DFT results

| crystal | symmetry | system | functional | remark | result |
|---|---|---|---|---|---|
| Ca3ScAu4 | P4/mmm | Ga substituting for Au (14-fold site), 1 in 16 | r2SCAN meta-GGA | doubtful | ΔE_sub 0.76 eV |
| Zn3Ga2Ge3N8 | P-4 | substitutional P on the N site (next to 1 Ga, 2 Ge and 1 Zn), 1 in 16 | DSH | - | computed largest eigenvalue gap in the neighborhood of the Fermi level 2.471 eV; computed HOMO-LUMO gap 2.471 eV |
| NbSe5 | Cmcm | 2D form, 3 layers | r²SCAN+D3(BJ) | - | average nearest-neighbor distance ⟨d_NN⟩ 2.510 Å; geometric thickness (center to center of the outermost atoms) 18.34 Å; mean interlayer spacing ⟨d⟩ 6.785 Å |
| Ti3W4 | - | (0001)-oriented film, about 13 Å thick ({111} on the underlying cubic axes) | MS-PBEl | - | density of states within about 0.2 eV of the Fermi energy 0.875 states/eV per atom |
| Si2GeSn | P-3m1 | P substituting for Ge, 1 in 8 | r2SCAN meta-GGA | - | ΔE_sub 0.55 eV |
| Y4FeZn3 | P4/mmm | neutral antisite Zn on the Fe sublattice, 32-atom cell | r²SCAN+rVV10 | - | density of states within about 0.4 eV of the Fermi energy 0.782 states/eV per atom; spin polarization near the Fermi level -13.66 %; largest on-site spin moment 2.714 μ_B |
| La2Rh5B4 | Fmmm | - | HSE06 hybrid DFT | - | density of states within about 0.4 eV of the Fermi energy 0.252 states/eV per atom |
| (001) MnSe2O5 surface | C2/c | 7.6 Å film | r²SCAN+rVV10 | - | EA 2.88 eV |
| (110) HfMoO4 surface | I41/amd | 7.0 Å film | HISS | - | computed energy gap 3.59 eV |
| TaCo2Al5 | I4/mmm | (100) surface, 7.8 Å film | r2SCAN meta-GGA | - | workfunction 4.63 eV |
| InAlAsSb | P-4m2 | - | MS0 | - | computed largest eigenvalue gap in the neighborhood of the Fermi level 0.567 eV; computed HOMO-LUMO gap 0.567 eV |
| TiPd5Si | P4/mmm | - | v2-sregTM | - | density of states within about 0.4 eV of the Fermi energy 0.559 states/eV per atom |
| PtPd14Bi | Amm2 | - | r2SCAN meta-GGA | - | density of states within about 0.4 eV of the Fermi energy 1.448 states/eV per atom |
| Ti3W5 | C2/m | neutral Ti-on-W antisite (next to 4 Ti and 4 W), 24-atom cell, W-rich | HSE06 hybrid DFT | doubtful: it includes the strain energy of another functional's geometry | formation energy E_f 0.24 eV |
| Pd3Zn2Al2 | R-3m | - | MACE-MPA-0 (machine-learned potential) | - | E_form -0.63 eV per atom |
| AuIn | - | (001)-oriented film, about 13 Å thick, with Sn for the outermost In | HSE06 hybrid DFT | - | computed energy gap 0.00 eV |
| KGeO6I | P312 | neutral missing O atom, 27-atom cell | DFT (PBEsol) | - | computed largest eigenvalue gap in the neighborhood of the Fermi level 2.120 eV; computed HOMO-LUMO gap 2.120 eV |
| (11-20) RbNaHg2Br6 surface | R-3 | 14.2 Å film | r2SCAN meta-GGA | doubtful: it includes the strain energy of another functional's geometry | surface formation energy 0.09 J m-2 |
| VRh2Ga | P4/mmm | - | HSE12s | - | density of states within about 0.4 eV of the Fermi energy 0.517 states/eV per atom |
| Rb2CuAuCl6 | I4/mmm | neutral missing Rb atom, 40-atom cell | HSE06 hybrid DFT | doubtful | computed largest eigenvalue gap in the neighborhood of the Fermi level 0.977 eV; computed HOMO-LUMO gap 0.000 eV |
| CaYAuSeTe2 | Cmcm | - | HSE06 hybrid DFT | - | computed largest eigenvalue gap in the neighborhood of the Fermi level 1.349 eV; computed HOMO-LUMO gap 1.349 eV |
| (101) Ti5ZnSb2 surface | I4/mcm | 11.4 Å film | HSE06 hybrid DFT | - | workfunction 3.73 eV |
| Mg6S4TeSe | P1 | - | vdW-DF3-opt2 | doubtful: it includes the strain energy of another functional's geometry | mixing enthalpy with respect to Cm Mg3S2Se and Cm Mg3S2Te 0.314 meV atom⁻¹ |
| HfNiGa | P-62m | (10-10) surface, 5.9 Å film | r²SCAN+SOC | - | density of states within about 0.2 eV of the Fermi energy 0.908 states/eV per atom |
| CuGeSiP3 | Cm | - | HSE06 hybrid DFT | doubtful | computed energy gap 0.41 eV |
| CaBiO3 | P21/c | - | r2SCAN meta-GGA | - | volume per atom 14.4 A^3/atom |
| MgHf2Ni9 | P4/mmm | Ti substituting for Hf, 1 in 8 | SCAN+rVV10 | doubtful: it includes the strain energy of another functional's geometry | ΔE_sub 0.19 eV |
| Si2AsNO | P21 | - | LAK | - | CBM effective mass 0.62 m0 |
| LaCo2SiP | I4mm | substitutional Se on the P site, 1 in 5 | M06-SX | - | total spin moment m_s of the cell 8.592 μ_B; largest on-site spin moment 1.150 μ_B |
| TaW4Mo | P21/m | neutral missing W atom (next to 3 Mo and 5 W), 24-atom cell, from the pure elements | r²SCAN-L | doubtful: it includes the strain energy of another functional's geometry | formation energy E_f 4.30 eV |
| BaSr2Sc2O6 | I4/mmm | - | DFT (PBEsol) | - | Debye characteristic temperature from elastic data 414.2 K |
| MgCd2Hf3N6 | P31m | - | HSE06 hybrid DFT | - | E_form -1.03 eV per atom |